Simulation summary

Calculations on ordered In0.5GaAl0.5S3 (space group R3, no. 146) with PBEsol yield an average electron effective mass of 0.11 m_e. Calculations on LaLuAl2O6 (space group Fm-3m, no. 225) with PBEsol yield an average electron effective mass of 0.48 m_e. With MS2, we obtain for Y2Sc2GaN5 (space group R3m) (-2% biaxial strain in the (0001) plane) an average electron effective mass of 0.29 m_e. With LDA, we obtain for w-BN ((0001) biaxial strain, ε = -0.75%) an average electron effective mass of 0.41 m_e. With PBEsol, we obtain for ordered CdS0.2Se0.8 (space group I-4m2, no. 119) an average electron effective mass of 0.06 m_e. Calculations on Sr2HfSnO6 (space group I4/m, no. 87) with PBE yield an average electron effective mass of 0.38 m_e. With PBE+D3(BJ), we obtain for ScAgI4 (space group P2/m, no. 10) (remark: doubtful) an average electron effective mass of 1.09 m_e. Calculations on MgCd2SSe2 (space group Imm2, no. 44) with LDA yield an average electron effective mass of 0.11 m_e. Calculations on ordered In0.75Al0.25N (space group Cm, no. 8) ((001) biaxial strain, ε = +1.5%) with TPSS (remark: doubtful: the gap is so narrow that the bands may be inverted) yield an average electron effective mass of 0.04 m_e. With PBE+D3, we obtain for K4PbCSe (space group R3m, no. 160) an average electron effective mass of 1.83 m_e. With PBEsol, we obtain for HfSi2C3 (space group P63mc, no. 186) an average electron effective mass of 0.66 m_e. With PBEsol, we obtain for α-PbO2-type MgH2 ((001) biaxial strain, ε = -2%) an average electron effective mass of 0.52 m_e.